Calculated properties

DFT-LDA predicts that polar orthorhombic (Pca21) ZrO2 with Ni on 3.12% of the cation sites and compensating vacancies on 1.56% of the O sites (stress-free, one quasi-random Zr31NiO63 cell, lowest unconstrained path found for polarization reversal in 32 formula units) (remark: not checked against measurements; its saddle is one of uniform reversal) has an energy barrier to polarisation reversal, ΔE<sub>b</sub> of 26.9 meV per formula unit.
DFT (PBEsol) predicts that polar orthorhombic (Pca21) ZrO2 with Y on 6.25% of the cation sites, Ge on 3.12% of the cation sites and compensating vacancies on 1.56% of the O sites (stress-free, one quasi-random Zr29Y2GeO63 cell, uniform polarization reversal through the tetragonal structure) (remark: not checked against measurements) has an energy barrier to polarisation reversal, ΔE<sub>b</sub> of 31.1 meV per formula unit, an energy of the switched state relative to the initial state, with the dopant sites unchanged of 23.8 meV per formula unit and a spontaneous polarization P<sub>s</sub> (half the switched charge along c) of 45.4 μC cm⁻².
HSE06 on r2SCAN+rVV10 geometries predicts that polar orthorhombic (Pca21) HfO2 with Ta on 12.5% of the cation sites and N on 6.25% of the anion sites (stress-free, one quasi-random Hf28Ta4O60N4 cell, lowest unconstrained path found for polarization reversal in 32 formula units) (remark: not checked against measurements) has an energy barrier to polarisation reversal, ΔE<sub>b</sub> of 69.2 meV per formula unit.
r2SCAN+rVV10 gives polar orthorhombic (Pca21) ZrO2 with La on 6.25% of the cation sites and Nb on 6.25% of the cation sites (stress-free, one quasi-random Zr28La2Nb2O64 cell, lowest unconstrained path found for polarization reversal in 32 formula units) (remark: not checked against measurements; its saddle is one of uniform reversal) an energy barrier to polarisation reversal, ΔE<sub>b</sub> of 19.1 meV per formula unit.
DFT-LDA predicts that polar orthorhombic (Pca21) Hf0.5Zr0.5O2 with Si on 6.25% of the cation sites ((111) film at -2% biaxial strain, one quasi-random Hf15Zr15Si2O64 cell, uniform polarization reversal with the polar and spacer layers swapping roles) (remark: not checked against measurements) has an energy barrier to polarisation reversal, ΔE<sub>b</sub> of 12.9 meV per formula unit, an energy of the switched state relative to the initial state, with the dopant sites unchanged of -0.5 meV per formula unit and a spontaneous polarization P<sub>s</sub> (half the switched charge along c) of 45.7 μC cm⁻².
r2SCAN meta-GGA predicts that Pca21-phase HfO<sub>2</sub> with silicon on 3.12% of its cation sites and charge-uncompensated vacancies on 1.56% of its O sites (all stresses relaxed to zero, one SQS model Hf<sub>31</sub>SiO<sub>63</sub>, homogeneous (not domain-wall) switching with polar and spacer layers swapped) (remark: not checked against measurements; another path to the same state is lower) has an energy barrier to polarisation reversal, ΔE<sub>b</sub> of 67.0 meV per formula unit.
r2SCAN+rVV10 gives Pca2₁ ZrO<sub>2</sub> with 6.25% Ge on the cation sites (unstressed, one Zr<sub>30</sub>Ge<sub>2</sub>O<sub>64</sub> SQS, uniform polarization inversion, SA-type oxygen displacement across the cation planes, Pbcm structure on the path) (remark: not checked against measurements) an energy barrier to polarisation reversal, ΔE<sub>b</sub> of 143.3 meV per formula unit, an energy of the switched state relative to the initial state, with the dopant sites unchanged of 0.2 meV per formula unit and a spontaneous polarization P<sub>s</sub> (half the switched charge along c) of 77.0 μC cm⁻².
r2SCAN meta-GGA gives polar orthorhombic (Pca21) HfO<sub>2</sub> with Lu on 12.5% of the cation sites and Nb on 12.5% of the cation sites (all stresses relaxed to zero, one SQS model Hf<sub>24</sub>Lu<sub>4</sub>Nb<sub>4</sub>O<sub>64</sub>, homogeneous (not domain-wall) switching with polar and spacer layers swapped) (remark: not checked against measurements; another path to the same state is lower) an energy barrier to polarisation reversal, ΔE<sub>b</sub> of 47.2 meV per formula unit.
r2SCAN meta-GGA gives Pca2₁ HfO<sub>2</sub> with 6.25% Ce on the cation sites ((001) film, 0% biaxial strain, one Hf<sub>30</sub>Ce<sub>2</sub>O<sub>64</sub> SQS, lowest-barrier unconstrained switching path found, 32 f.u.) (remark: not checked against measurements) an energy barrier to polarisation reversal, ΔE<sub>b</sub> of 39.2 meV per formula unit.
DFT (PBEsol) predicts that wurtzite AlN with Zn on 16.7% of the cation sites and Ta on 8.33% of the cation sites (stress-free, one quasi-random Al36Zn8Ta4N48 cell, uniform polarization reversal through the layered hexagonal structure) (remark: not checked against measurements) has an energy barrier to polarisation reversal, ΔE<sub>b</sub> of 172.0 meV per formula unit, an energy of the switched state relative to the initial state, with the dopant sites unchanged of 2.0 meV per formula unit and a spontaneous polarization P<sub>s</sub> (half the switched charge along c) of 130.3 μC cm⁻².
DFT-LDA gives wurtzite AlN with La on 16.7% of the cation sites, with the dopants filling adjacent basal planes in turn (stress-free, Al40La8N48 cell, lowest unconstrained path found for polarization reversal in 48 formula units) (remark: not checked against measurements; the path passes a structure below both polar states; the saddle is unconfirmed) an energy barrier to polarisation reversal, ΔE<sub>b</sub> of 29.9 meV per formula unit.
DFT (PBEsol) gives Pca2₁ HfO<sub>2</sub> with 6.25% Ti on the cation sites (cell relaxed to zero stress, single Hf<sub>30</sub>Ti<sub>2</sub>O<sub>64</sub> SQS, all units switched together via the tetragonal structure) (remark: not checked against measurements) an energy barrier to polarisation reversal, ΔE<sub>b</sub> of 73.0 meV per formula unit, an energy of the switched state relative to the initial state, with the dopant sites unchanged of 1.9 meV per formula unit and a spontaneous polarization P<sub>s</sub> (half the switched charge along c) of 54.6 μC cm⁻².
r2SCAN+rVV10 predicts that Pca2₁ Hf<sub>0.5</sub>Zr<sub>0.5</sub>O<sub>2</sub> with 6.25% Ce on the cation sites ((001)-oriented film at -2% epitaxial strain, biaxial, one Hf<sub>15</sub>Zr<sub>15</sub>Ce<sub>2</sub>O<sub>64</sub> special quasirandom structure, uniform switching through the Pbcm phase, oxygen ions passing through the cation planes) (remark: not checked against measurements) has an energy barrier to polarisation reversal, ΔE<sub>b</sub> of 125.9 meV per formula unit, an energy of the switched state relative to the initial state, with the dopant sites unchanged of -0.3 meV per formula unit and a spontaneous polarization P<sub>s</sub> (half the switched charge along c) of 67.5 μC cm⁻².
DFT (PBEsol) gives polar orthorhombic (Pca21) Hf0.5Zr0.5O2 with Er on 6.25% of the cation sites and compensating vacancies on 1.56% of the O sites (stress-free, one quasi-random Hf15Zr15Er2O63 cell, uniform polarization reversal with the polar and spacer layers swapping roles) (remark: not checked against measurements) an energy barrier to polarisation reversal, ΔE<sub>b</sub> of 46.6 meV per formula unit, an energy of the switched state relative to the initial state, with the dopant sites unchanged of 16.0 meV per formula unit and a spontaneous polarization P<sub>s</sub> (half the switched charge along c) of 49.3 μC cm⁻².
DFT (PBEsol) predicts that polar orthorhombic (Pca21) Hf0.5Zr0.5O2 with Mg on 3.12% of the cation sites and compensating vacancies on 1.56% of the O sites ((001) film at -3% biaxial strain, one quasi-random Zr16Hf15MgO63 cell, lowest unconstrained path found for polarization reversal in 32 formula units) (remark: not checked against measurements; the path passes a structure below both polar states) has an energy barrier to polarisation reversal, ΔE<sub>b</sub> of 25.3 meV per formula unit.
r2SCAN meta-GGA predicts that polar orthorhombic (Pca21) Hf0.5Zr0.5O2 with Lu on 12.5% of the cation sites and compensating vacancies on 3.12% of the O sites (stress-free, one quasi-random Hf14Zr14Lu4O62 cell, lowest unconstrained path found for polarization reversal in 32 formula units) (remark: not checked against measurements) has an energy barrier to polarisation reversal, ΔE<sub>b</sub> of 27.1 meV per formula unit.
r2SCAN+rVV10 predicts that Pca2_1 HfO<sub>2</sub>:(La,Sc) with 6.25% La and 6.25% Sc on the cation sublattice and 3.12% charge-compensating V_O on the O sublattice (cell relaxed to zero stress, single Hf<sub>28</sub>La<sub>2</sub>Sc<sub>2</sub>O<sub>62</sub> SQS, all units switched together via the tetragonal structure) (remark: not checked against measurements; the tetragonal structure is no minimum here, so the path may pass by others) has an energy barrier to polarisation reversal, ΔE<sub>b</sub> of 74.8 meV per formula unit, an energy of the switched state relative to the initial state, with the dopant sites unchanged of 45.0 meV per formula unit and a spontaneous polarization P<sub>s</sub> (half the switched charge along c) of 44.7 μC cm⁻².
HSE06 on r2SCAN+rVV10 geometries gives Pca2₁ ZrO<sub>2</sub> with 6.25% Si on the cation sites ((001)-oriented film at -3% epitaxial strain, biaxial, one Zr<sub>30</sub>Si<sub>2</sub>O<sub>64</sub> special quasirandom structure, uniform switching through the Pbcm phase, oxygen ions passing through the cation planes) (remark: not checked against measurements) an energy barrier to polarisation reversal, ΔE<sub>b</sub> of 150.7 meV per formula unit.
HSE06 on r2SCAN+rVV10 geometries predicts that polar orthorhombic (Pca21) HfO<sub>2</sub> with Sc on 3.12% of the cation sites and Nb on 3.12% of the cation sites (zero stress, single Hf<sub>30</sub>ScNbO<sub>64</sub> SQS, lowest-energy unconstrained switching path found, 32 f.u. reversed) (remark: not checked against measurements) has an energy barrier to polarisation reversal, ΔE<sub>b</sub> of 67.3 meV per formula unit.
DFT-LDA predicts that vacancy-compensated Al-doped Pca2₁ ZrO<sub>2</sub>, Al on 6.25% of cation sites and vacancies on 1.56% of O sites ((001) film, 0% biaxial strain, one Zr<sub>30</sub>Al<sub>2</sub>O<sub>63</sub> SQS, lowest-barrier unconstrained switching path found, 32 f.u.) (remark: not checked against measurements) has an energy barrier to polarisation reversal, ΔE<sub>b</sub> of 22.3 meV per formula unit.
r2SCAN meta-GGA predicts that wurtzite Al0.75Sc0.25N with La on 16.7% of the cation sites ((0001) film at 0% biaxial strain, one quasi-random Al28Sc12La8N48 cell, uniform polarization reversal through the layered hexagonal structure) (remark: not checked against measurements) has an energy barrier to polarisation reversal, ΔE<sub>b</sub> of 307.0 meV per formula unit, an energy of the switched state relative to the initial state, with the dopant sites unchanged of -7.8 meV per formula unit and a spontaneous polarization P<sub>s</sub> (half the switched charge along c) of 104.0 μC cm⁻².
DFT-LDA predicts that Pca2₁ ZrO<sub>2</sub> with 6.25% Ge on the cation sites (uniform switching through the tetragonal structure, (001) film, ε<sub>biax</sub> = +2%, one quasirandom Zr<sub>30</sub>Ge<sub>2</sub>O<sub>64</sub> cell) (remark: not checked against measurements) has an energy barrier to polarisation reversal, ΔE<sub>b</sub> of 15.4 meV per formula unit, an energy of the switched state relative to the initial state, with the dopant sites unchanged of 8.9 meV per formula unit and a spontaneous polarization P<sub>s</sub> (half the switched charge along c) of 40.6 μC cm⁻².
HSE06 on r2SCAN+rVV10 geometries predicts that polar orthorhombic (Pca21) ZrO2 with Gd on 6.25% of the cation sites and compensating vacancies on 1.56% of the O sites ((001) film at -2% biaxial strain, one quasi-random Zr30Gd2O63 cell, uniform polarization reversal with the polar and spacer layers swapping roles) (remark: not checked against measurements) has an energy barrier to polarisation reversal, ΔE<sub>b</sub> of 23.5 meV per formula unit.
HSE06 on r2SCAN+rVV10 geometries predicts that Nd-doped wurtzite GaN with Nd on 16.7% of cation sites (zero stress, single Ga<sub>40</sub>Nd<sub>8</sub>N<sub>48</sub> SQS, lowest-energy unconstrained switching path found, 48 f.u. reversed) (remark: not checked against measurements) has an energy barrier to polarisation reversal, ΔE<sub>b</sub> of 72.1 meV per formula unit.